Computed values

crystal  space group  system  theory  result
CuS  P4_2/mmc  -  DFT-r2SCAN  density of states within about 0.2 eV of the Fermi level 0.393 states/eV per atom; mean Fermi velocity 6.212 10⁵ m/s
AuCuSn2  Pnnm  -  SCAN  density of states within about 0.2 eV of the Fermi level 0.312 states/eV per atom
Ti3Co3Ge2Si  P-6  P = 4 GPa  LDA (VWN)  density of states within about 0.2 eV of the Fermi level 0.762 states/eV per atom
SrHfTe6  -  free-standing 2D crystal  DFT-PBE  density of states within about 0.2 eV of the Fermi level 0.363 states/eV per atom